Calculated properties

## BaEuAg2Cu2Ge4 (C222), -1% uniaxial strain along [001]
CHGNet 0.3.0 (machine-learned potential) results
strain energy per atom: 0.146 meV atom⁻¹
uniaxial tensile stress (negative in compression): -0.208 GPa